Simulation summary

reaction Rh(acac)(CO)2* → Rh(acac)(CO)* + CO* on Rh(111) precovered with 10.2 H per nm², 1.57 nm² cell, acac: acetylacetonate by rev-vdW-DF2 → Rh-C distance in the transition state (breaking bond) 3.05 Å, magnitude of the transition state's imaginary frequency (rigid slab) 114 cm-1, net Bader charge on the adsorbate in the transition state -0.18 e, zero-point correction to the forward barrier -0.02 eV